Computed values

RuRhAl2 (Fm-3m), spin-orbit: if heavy
functional: DFT (r2SCAN)
r2SCAN square-wire resistivity ρ (w = 8 nm, T = 300 K, any SOC correction included): 13.0 micro-ohm cm
electronic contribution to the thermal conductivity at 300 K: 269 W/m·K

Pd4CdSi3 (Pmn21), spin-orbit: if heavy
functional: DFT (r2SCAN)
r2SCAN square-wire resistivity ρ (w = 8 nm, T = 300 K, any SOC correction included): 49.6 micro-ohm cm

ScZr2B2N2 (R-3m), spin-orbit: if heavy
functional: DFT (r2SCAN)
r2SCAN square-wire resistivity ρ (w = 8 nm, T = 300 K, any SOC correction included): 27.2 micro-ohm cm

Sc4O5 (I4/m), spin-orbit: if heavy
functional: DFT (r2SCAN)
r2SCAN square-wire resistivity ρ (w = 8 nm, T = 300 K, any SOC correction included): 30.1 micro-ohm cm

Sc2Al5Si (P4/mmm), spin-orbit: if heavy
functional: DFT (r2SCAN)
r2SCAN square-wire resistivity ρ (w = 8 nm, T = 300 K, any SOC correction included): 29.5 micro-ohm cm
phonon-limited resistivity–density product at 300 K: 41.1 μΩ cm g/cm³

MgCuZn (Imma), spin-orbit: if heavy
functional: DFT (r2SCAN)
r2SCAN square-wire resistivity ρ (w = 8 nm, T = 300 K, any SOC correction included): 14.3 micro-ohm cm

Zr5Al2SiN (C2/m), spin-orbit: if heavy
functional: DFT (r2SCAN)
r2SCAN square-wire resistivity ρ (w = 8 nm, T = 300 K, any SOC correction included): 110.0 micro-ohm cm

Mo7N6 (R-3m), spin-orbit: if heavy
functional: DFT (r2SCAN)
r2SCAN square-wire resistivity ρ (w = 8 nm, T = 300 K, any SOC correction included): 33.7 micro-ohm cm

Sr7YO8 (Fm-3m), spin-orbit: if heavy
functional: DFT (r2SCAN)
r2SCAN square-wire resistivity ρ (w = 8 nm, T = 300 K, any SOC correction included): 72.3 micro-ohm cm

LiTiB4 (P6/mmm), spin-orbit: if heavy
functional: DFT (r2SCAN)
r2SCAN square-wire resistivity ρ (w = 8 nm, T = 300 K, any SOC correction included): 21.7 micro-ohm cm

Sc2TcAl (Fm-3m), spin-orbit: if heavy
functional: DFT (r2SCAN)
r2SCAN square-wire resistivity ρ (w = 8 nm, T = 300 K, any SOC correction included): 27.7 micro-ohm cm

LiMgCuGa (F-43m), spin-orbit: if heavy
functional: DFT (r2SCAN)
r2SCAN square-wire resistivity ρ (w = 8 nm, T = 300 K, any SOC correction included): 17.8 micro-ohm cm

ScBeSi (P63/mmc), spin-orbit: if heavy
functional: DFT (r2SCAN)
r2SCAN square-wire resistivity ρ (w = 8 nm, T = 300 K, any SOC correction included): 25.5 micro-ohm cm
phonon-limited resistivity–density product at 300 K: 43.0 μΩ cm g/cm³

YGeSi (Cmcm), spin-orbit: if heavy
functional: DFT (r2SCAN)
r2SCAN square-wire resistivity ρ (w = 8 nm, T = 300 K, any SOC correction included): 29.2 micro-ohm cm

MgZrH4 (R-3m)
functional: DFT (r2SCAN)
r2SCAN square-wire resistivity ρ (w = 8 nm, T = 300 K, any SOC correction included): 26.3 micro-ohm cm
Drude relaxation time at 300 K (r2SCAN, with any spin-orbit correction): 12.2 fs
electrical resistivity due to phonon scattering at 77 K in the Ziman approximation, using r2SCAN with any correction for spin-orbit interaction: 2.13 micro-ohm cm
plasma frequency ω_p (r²SCAN, with any spin-orbit correction): 4.50 eV
relative increase in electron-phonon resistivity with temperature at 300 K in r²SCAN (spin-orbit correction included, if any): 0.440 % per K
maximum-to-minimum directional resistivity ratio: 10.45

ScZrN2 (R-3m), spin-orbit: if heavy
functional: DFT (r2SCAN)
r2SCAN square-wire resistivity ρ (w = 8 nm, T = 300 K, any SOC correction included): 26.3 micro-ohm cm

SrCoAl4 (Pmma), spin-orbit: if heavy
functional: DFT (r2SCAN)
r2SCAN square-wire resistivity ρ (w = 8 nm, T = 300 K, any SOC correction included): 29.4 micro-ohm cm

Co3Be13Al2 (I-4m2), spin-orbit: if heavy
functional: DFT (r2SCAN)
r2SCAN square-wire resistivity ρ (w = 8 nm, T = 300 K, any SOC correction included): 43.7 micro-ohm cm

Ba2N (R-3m)
functional: DFT (r2SCAN)
r2SCAN square-wire resistivity ρ (w = 8 nm, T = 300 K, any SOC correction included): 69.5 micro-ohm cm
electron momentum relaxation time at 300 K (Drude model): 16.6 fs
electrical resistivity due to phonon scattering at 77 K in the Ziman approximation, using r2SCAN with any correction for spin-orbit interaction: 10.26 micro-ohm cm
Drude plasma frequency calculated with r2SCAN: 2.13 eV
relative increase in electron-phonon resistivity with temperature at 300 K in r²SCAN (spin-orbit correction included, if any): 0.369 % per K
r2SCAN electrical resistivity anisotropy ratio (max/min, including any SOC correction): 20.02

ScTiCN (P4/mmm), spin-orbit: if heavy
functional: DFT (r2SCAN)
r2SCAN square-wire resistivity ρ (w = 8 nm, T = 300 K, any SOC correction included): 79.8 micro-ohm cm

Zr2BeSi2As2 (P-4m2), spin-orbit: if heavy
functional: DFT (r2SCAN)
r2SCAN square-wire resistivity ρ (w = 8 nm, T = 300 K, any SOC correction included): 65.1 micro-ohm cm

MoCrC2 (P-6m2), spin-orbit: if heavy
functional: DFT (r2SCAN)
r2SCAN square-wire resistivity ρ (w = 8 nm, T = 300 K, any SOC correction included): 21.2 micro-ohm cm

Ti3InC2 (P63/mmc), spin-orbit: if heavy
functional: DFT (r2SCAN)
r2SCAN square-wire resistivity ρ (w = 8 nm, T = 300 K, any SOC correction included): 22.5 micro-ohm cm

YBeSi (I41md), spin-orbit: if heavy
functional: DFT (r2SCAN)
r2SCAN square-wire resistivity ρ (w = 8 nm, T = 300 K, any SOC correction included): 34.2 micro-ohm cm

RhAl3 (P63/mmc)
functional: DFT (r2SCAN)
r2SCAN square-wire resistivity ρ (w = 8 nm, T = 300 K, any SOC correction included): 51.8 micro-ohm cm
Drude relaxation time at 300 K (r2SCAN, with any spin-orbit correction): 18.6 fs
electrical resistivity due to phonon scattering at 77 K in the Ziman approximation, using r2SCAN with any correction for spin-orbit interaction: 2.14 micro-ohm cm
Drude plasma frequency calculated with r2SCAN: 4.17 eV
relative increase in electron-phonon resistivity with temperature at 300 K in r²SCAN (spin-orbit correction included, if any): 0.376 % per K
r2SCAN electrical resistivity anisotropy ratio (max/min, including any SOC correction): 1.27

Sc2AsSe (R-3m), spin-orbit: if heavy
functional: DFT (r2SCAN)
r2SCAN square-wire resistivity ρ (w = 8 nm, T = 300 K, any SOC correction included): 36.3 micro-ohm cm

Zr3O2 (R-3c)
functional: DFT (r2SCAN)
r2SCAN square-wire resistivity ρ (w = 8 nm, T = 300 K, any SOC correction included): 104.6 micro-ohm cm
Drude relaxation time at 300 K (r2SCAN, with any spin-orbit correction): 27.6 fs
electrical resistivity due to phonon scattering at 77 K in the Ziman approximation, using r2SCAN with any correction for spin-orbit interaction: 8.61 micro-ohm cm
plasma frequency ω_p (r²SCAN, with any spin-orbit correction): 1.61 eV
relative increase in electron-phonon resistivity with temperature at 300 K in r²SCAN (spin-orbit correction included, if any): 0.390 % per K
maximum-to-minimum directional resistivity ratio: 1.38

Co2P (Fm-3m), spin-orbit: if heavy
functional: DFT (r2SCAN)
r2SCAN square-wire resistivity ρ (w = 8 nm, T = 300 K, any SOC correction included): 14.1 micro-ohm cm

ScZr2C3 (C2/m)
functional: DFT (r2SCAN)
r2SCAN square-wire resistivity ρ (w = 8 nm, T = 300 K, any SOC correction included): 25.3 micro-ohm cm
Drude relaxation time at 300 K (r2SCAN, with any spin-orbit correction): 18.1 fs
electrical resistivity due to phonon scattering at 77 K in the Ziman approximation, using r2SCAN with any correction for spin-orbit interaction: 0.40 micro-ohm cm
plasma frequency ω_p (r²SCAN, with any spin-orbit correction): 5.16 eV
temperature coefficient of the phonon-limited resistivity at 300 K: 0.512 % per K
r2SCAN electrical resistivity anisotropy ratio (max/min, including any SOC correction): 1.13

Mg3AlB6O (R3m), spin-orbit: if heavy
functional: DFT (r2SCAN)
r2SCAN square-wire resistivity ρ (w = 8 nm, T = 300 K, any SOC correction included): 14.6 micro-ohm cm

Ti2CH2 (P-3m1), spin-orbit: if heavy
functional: DFT (r2SCAN)
r2SCAN square-wire resistivity ρ (w = 8 nm, T = 300 K, any SOC correction included): 30.7 micro-ohm cm

Li3GaH (Pm-3m), spin-orbit: if heavy
functional: DFT (r2SCAN)
r2SCAN square-wire resistivity ρ (w = 8 nm, T = 300 K, any SOC correction included): 27.0 micro-ohm cm